DFT results

formula, space group, case, method, remark, result
one Cu atom on free-standing monolayer 1H-MoS2 with two neighbouring empty S columns, -, at the transition state for passing through, r²SCAN+rVV10, -, energy required to deform the sheet 1.17 eV
one Al atom on free-standing monolayer 1H-MoSe2 with O in place of one Se of the upper face, -, where it lands from above, r²SCAN+rVV10, this method missed its lab check, "z − z_mid, with z_mid the mid-plane of the sheet 2.83 angstrom"
InGaZnO₄ with an amorphous structure, -, "O atom (bonded to 1 In, 1 Ga and 1 Zn; 3.44 Å from the defect) at an O vacancy (charge 0; the missing O was bonded to 1 Ga and 2 Zn; nearest metals Zn at 1.8 Å, Zn at 2.4 Å, Ga at 3.5 Å, Zn at 3.6 Å and Zn at 3.6 Å)", r2SCAN, not checked against measurements; a learned potential made the glass; it may ionize in a larger cell; includes a lasting rearrangement of the glass; with the core hole its sign may differ, initial-state chemical shift of the O 1s binding energy from its mean in the defect-free film -0.09 eV; initial-state O 1s core-level shift (CLS) from the same atom's binding energy in the pristine structure -0.11 eV
F on O's site in amorphous In-Ga-Zn oxide (In:Ga:Zn = 1:4:1), -, "charge +1, as a fluoride ion, with F bonded to Ga at 1.92 Å, In at 2.46 Å", r2SCAN, a learned potential made the glass, highest harmonic wavenumber of the defect with the host atoms frozen 381 cm^-1; atoms-in-molecules (AIM) charge on that fluorine atom -0.80 e
*MoH₂ → *MoH + *H on Mo₅Si₃(110) (Si-terminated), -, -, RPBE//rev-vdW-DF2, -, transition-state energy relative to the adsorbed reactant 0.04 eV
substitutional Rh on the Ti site in amorphous TiB₂, -, "mean across local environments, one per site", PBEsol on r²SCAN geometries, not checked against measurements; a learned potential made the glass, substitution energy with bulk Rh and bulk Ti as reference states 1.15 eV
gas-phase reaction Zr(OtBu)4 + H2S → Zr(OtBu)3(SH) + tBuOH, -, -, ωB97M(2)//PBE0-D3(BJ), not checked against measurements, reaction enthalpy at 298 K 38.8 kJ mol⁻¹
"(0001)-oriented GaN with NH₂ (θ = 0.75) and NH₃ (θ = 0.25) on separate top Ga atoms, after F-for-NH₂ substitution at an areal density of 8.6 × 10¹⁴ cm⁻²", -, cell area 1.05 nm², r²SCAN+rVV10, the polar slab has an unscreened field, HOMO level of the slab's upper half relative to vacuum -7.29 eV; LUMO level of the upper half of the slab relative to vacuum -3.76 eV
gaseous CoOI, -, name: iodooxocobalt, r²SCAN-D4//ωB97X-D3(BJ), "not checked against measurements; includes a large, rough spin-orbit shift", ionisation energy (vertical) 9.64 eV
Sr/F co-substituted rutile TiO₂ (1 Ti-site Sr and 2 O-site F per 16 f.u.), -, "lowest-energy ordering found, stress-free lattice, symmetry P1, ideal rutile axes chosen so that a ≤ b, single domain, mechanically clamped response at 0 K", LDA, "the same calculation in r2SCAN+rVV10 missed its lab check; the rutile cell can't hold a distortion that may lower it; the cell is polar, so this may be a frozen ferroelectric's response; undoped rutile TiO2 comes out much too soft", "ΔD/(ε_0 ΔE) along c between E = ±1 MV/cm 249; induced polarization at 1 MV/cm in the stiffer direction along the c axis 19.30 μC/cm²; W_st at 1 MV/cm (along c, stiffer sense) 8.63 J/cm³; change in c-axis polarization on applying 1 MV/cm along c with the softer polarity 24.66 μC/cm²; dielectric energy storage density at 1 MV/cm along the more polarizable of the +c and −c directions 10.99 J/cm³"
a Si dangling bond (backed by two N and one O) near the interface of Si2N2O on Si(001), -, "3.4 Å into the amorphous Si2N2O from interface 2, total charge 0, reaction: Si• + NH3 → Si-NH2 + H", LC-ωPBE, "one path at one site in one model; the bonds that change differ from those named; the released atom ends up bonded, not free; an end point may not be fully relaxed; not checked against measurements", transition-state energy relative to the isolated neutral dangling bond and gas-phase NH₃ 1.96 eV
zinc-blende GaP, F-43m, "interstitial F, charge -1, no free-carrier scattering, 1e20 defects/cm³", PBEsol (partly with r²SCAN force constants) + T-matrix and Boltzmann transport, the same calculation in r2SCAN missed its lab check on dopants that give free carriers; the defect's scattering is probably a little low, mean phonon relaxation rate due to defect scattering at 0.5 THz 0.013 ns⁻¹; mean phonon relaxation rate due to defect scattering at 1 THz 0.25 ns⁻¹; mean phonon relaxation rate due to defect scattering at 1.5 THz 2.0 ns⁻¹; mean phonon relaxation rate due to defect scattering at 2 THz 32 ns⁻¹; mean phonon relaxation rate due to defect scattering at 3 THz 55 ns⁻¹
α-cristobalite SiO₂(101) surface with a single-silanol density of 4.9 nm⁻², -, "reaction O-Ta(NMe2)4* + H → O-Ta(NMe2)3(NMeCH2)* + H2 (hydrogen abstraction by a radical; following O-H* + Ta(NMe2)5 → O-Ta(NMe2)4* + HNMe2; the grafted Ta is bonded to one O of the surface), surface supercell of 1.63 nm²", HSE06-D3(BJ)//r²SCAN+rVV10, not checked against measurements, "E_ads before reaction (negative = bound) 0.06 eV; reaction energy ΔE, separated reactants → separated products -0.64 eV; energy of reaction from isolated reactants to adsorbed products, before any product desorbs -0.68 eV; ΔE_des of the gaseous product 0.04 eV"
4H-carborundum, -, "interstitial Ni, 4H polytype, charge +1, spin 1/2, about Cs symmetry, nucleus: Si with 4 C at 1.85 to 1.89 Å, 3.79 Å from the atom with the most spin, mean of 2 alike", PBEsol on HSE06 geometries, the isotropic part lacks core polarization, Fermi-contact hyperfine coupling a for silicon-29 -3.44 MHz; b(²⁹Si) (A∥ = a + 2b) -2.59 MHz
the gas-phase reaction TiCpEt3 → TiCpEt2 + Et, -, -, PBE0-D3(BJ), -, d(Ti-C) to the leaving ligand in the reactant 2.094 angstrom; Σ(Wiberg-Mayer bond orders) to the leaving ligand 0.81; compliance-based force constant of the bond that breaks 169 N/m; net charge on the dissociating ligand in the undissociated reactant from Bader analysis -0.48 e; D_e (frozen fragment geometries) 281 kJ mol⁻¹
Al–I bond cleavage (Al(CH₃CH(CH₂)CH₃)2I* → Al(CH₃CH(CH₂)CH₃)2* + I*) on the Al termination of γ-TiAl(110), -, -, optB88-vdW//rev-vdW-DF2, this method puts whole depositions too far uphill, ΔE_rxn (species adsorbed separately) -0.04 eV
Ti substituting for Si at the coincidence interface of C54 TiSi2(001) with two sheets of graphene, -, "one antisite atom per 0.59 nm², matched at 1:4 surface cells, rotated by 0.1°, graphene strained by -2.8% and -3.4%, with a the shortest axis and c the longest", RPBE+D4, "the same calculation in r2SCAN missed its lab check; an idealized interface, with no sites tried inside the graphene", Rice–Wang ΔW per antisite atom segregated to the TiSi₂ fracture surface (negative if embrittling) 0.11 eV
"zinc-blende SiC (3C, F-43m) with 3.12% Te substitution on the C sublattice (1.5×10²¹ dopants/cm³)", -, "periodically repeated neutral dopants, lattice constants fixed at the undoped r2SCAN values, no SOC", TASK on r²SCAN geometries, the same calculation in HSE06 missed its lab check, optical effective mass for the same electron doping modeled by a rigid Fermi-level shift in the undoped host 0.385 mₑ; unscreened plasmon energy of the undoped host at matched electron density in the rigid-band approximation (RBA) 3.29 eV
hexagonal lanthanum sesquioxide, #164, "Al substituting for La, charge +1, spin 1/2, about Cs symmetry, nucleus: La with 7 O at 2.34 to 2.80 Å, 2.8 Å from the atom with the most spin, mean of 2 alike", DD-PBE0 on HSE06 geometries, -, atomic spin population (Voronoi partitioning) -0.005 electrons
*CH₂C + *O → *CHC + *OH on Rh(211), -, -, r²SCAN+rVV10//rev-vdW-DF2, not checked against measurements; the slab's lower magnetic state isn't used, ΔE_rxn (species adsorbed separately) -0.72 eV
Ti₂CN, #141, "Ru substituting for N, ordered alloy", RPBE on r²SCAN geometries, not checked against measurements, "Ru impurity formation energy, referenced to bulk Ru and N₂ 7.33 eV"
magnesium monoxide, #225, Bi substituting for Mg, r2SCAN, this charge state isn't settled, "nearest-neighbour Bi–O distance, charge state -1 2.39 angstrom; Bi dopant offset from the lattice site at q = -1 0.01 angstrom"
wurtzite GaN doped with Ca on 6.25% of cation sites and charge-compensated by vacancies on 2.08% of the N sites, -, "relaxed lattice parameters and positions (zero stress), one Ga₄₅Ca₃N₄₇ SQS, no configurational averaging", r2SCAN, the same calculation in HSE06 missed its lab check, calculated band gap (counting any defect levels) 1.29 eV
polar orthorhombic (space group No. 29) HfO₂ co-substituted with La (3.12% of cation sites) and Sc (3.12% of cation sites) plus compensating O-site vacancies (1.56% of O sites), -, "stress-free, one Hf₃₀LaScO₆₃ SQS, homogeneous ferroelectric reversal, oxygen shifting across the cation planes via the Pbcm phase", r²SCAN+rVV10, -, V/N_cation at the transition state 32.66 Å3; calculated band gap (at the transition state) 3.91 eV
bare monoclinic HfO2(-111), -, "ordered monolayer of the thiol C11H24S (R-SH → RS* + H*, R = undecyl, H* on a surface anion), 4.58 molecules per nm², 2 per cell", r²SCAN+rVV10 on rev-vdW-DF2 geometries, "not checked against measurements; protons moved, so the layer isn't quite the equation's product", energy change per molecule on reaction of the gas with the uncoated surface (negative if energy is released) -2.18 eV
dissociation of adsorbed BH₂OC(CH₃)(CHC(CH₃)(O)) into acac* and BH₂* on Ir(211), -, acac: acetylacetonate, harmonic transition-state theory on optB88-vdW//rev-vdW-DF2, "the same calculation in rev-vdW-DF2 missed its lab check on barriers; a bond is so stretched that an adsorbate may be little more than its pieces; the barrier may be far too high, as the path may not begin at the reactant's lowest pose; the saddle is mainly another motion than the bond's breaking; further bonds break past the saddle", log10(k_f/s⁻¹) at 200 °C 3.4; log10(k_f/s⁻¹) at 300 °C 5.0; log10(k_f/s⁻¹) at 400 °C 6.0
germanium, #227, "ordered alloy with Si on 1 of 8 Ge sites, neutral Ge₇Si supercell, space group P4̄3m, (111)[112̄] shear, all other stress components relaxed", r2SCAN, -, true (Cauchy) shear stress when sheared by 21% 6.27 GPa; true (Cauchy) shear stress when sheared by 24.5% 6.49 GPa; true (Cauchy) shear stress when sheared by 28% 6.60 GPa; true (Cauchy) shear stress when sheared by 29.8% 6.62 GPa; true (Cauchy) shear stress when sheared by 31.5% 6.61 GPa; true (Cauchy) shear stress when sheared by 33.2% 6.45 GPa
"thermally activated (plasma-free) ALD of WSi₂ on tetragonal WSi₂(112) with Si termination, half-cycles in the order WCl₅, Si₃H₈", -, "doses: 10 Pa for 2 s then 100 Pa for 10 s, with 5 s purges", a mean-field microkinetic model on RPBE//rev-vdW-DF2 (worse than guessing on published processes), "this model missed its lab check; some by-products' volatility is assumed; saturation is unsure, as dense layers rebuild the surface; etching; that may be false, as this functional puts deposition too far uphill; etching may be this functional's error", net Si loading per cycle at T = 400 °C -0.77 atoms/nm²; net W loading per cycle at T = 400 °C -0.38 atoms/nm²
AbA-CaC-AbA-BaB stacking polytype of 4-layer WS₂, -, "stacking listed bottom to top, anions in uppercase", rev-vdW-DF2 with spin-orbit coupling, not checked against measurements, projected weight of the lowest-energy conduction band state on layer 1 from the bottom 17 %; projected weight of the lowest-energy conduction band state on layer 2 from the bottom 49 %; projected weight of the lowest-energy conduction band state on layer 3 from the bottom 29 %; projected weight of the lowest-energy conduction band state on layer 4 from the bottom 5 %
nitrogen substituting for oxygen in amorphous indium zinc oxide with In:Zn = 1:5, -, "in place of an O atom that was bonded to two Zn (2.08, 2.08 Å) and two In (2.20, 2.31 Å)", r2SCAN, "a learned potential made the glass; not checked against measurements, and a related check on crystals missed; the RPA puts such levels lower in energy; one site in one model", charge-state transition level (1+/1−) under the CBM 0.50 eV
amorphous Si3N4 with 4.3 F and 4.3 NH per nm², -, "etch step (*N)2SiF2 + HF(g) + NH3(g) → (*N)SiF3 + *NH + NH3(g) (HF breaking the Si-N back bond, with NH3 as the proton's relay; once the site has reacted with 1 HF), at the Si that starts bonded to F at 1.58, F at 1.58, N at 1.72 and N at 1.74 Å, whose 1.72 Å bond breaks, 1.16 nm² cell", RPBE//r²SCAN+rVV10, "not checked against measurements; its edge-sharing tetrahedra may be unusually reactive; one patch of a glass that a learned potential made; one site of one small amorphous model; the surface is metastable, as it has a lower form", overall reaction energy (isolated reactants to isolated products) -0.69 eV; ΔE_rxn from isolated reactants to adsorbed products (before desorption) -0.83 eV
H-covered Si(001)-2×1, -, "band of the Ge-H stretch of GeH2 bonded to two Si (the lower in wavenumber of 2 such; one mode per cell) at the reacting site before the step H* + H* → H2(g) (with both atoms from the first of two neighbouring top atoms that aren't dimerised (SiH-H and GeH-H); each site atom also has an outer H), 2.4 nm² cell", PBEsol, -, harmonic normal-mode frequency 2003 cm^-1